DFT results

With r2SCAN meta-GGA, we obtain for LuRh3Ge2 (P6/mmm) a magnetic moment of 0.00 Bohr magnetons per atom.

Calculations on AsCuO₄ (P4₂/m, tetragonal) with r2SCAN meta-GGA yield a magnetic moment of 0.00 Bohr magnetons per atom.

Calculations on Cu₂ScTe₄Y (Cmm2, orthorhombic) with GGA-PBEsol yield a magnetic moment of 0.00 Bohr magnetons per atom.

With r²SCAN+rVV10, we obtain for OsOBr (P2/c) a magnetic moment of 0.00 Bohr magnetons per atom.

Calculations on As₅Ba₂Li₃Mn₃ (I-4m2, tetragonal) with r2SCAN meta-GGA yield a magnetic moment of 1.00 Bohr magnetons per atom.

Calculations on CuCrHfSe4 (Imma) with r2SCAN meta-GGA yield a magnetic moment of 0.00 Bohr magnetons per atom.

Calculations on (C2N2SCl2)(Cl2) (P-1) with r²SCAN+D4 yield a magnetic moment of 0.00 Bohr magnetons per atom.

Calculations on NaPZn (P-6m2, hexagonal) with HSE06 hybrid DFT yield a magnetic moment of 0.00 Bohr magnetons per atom.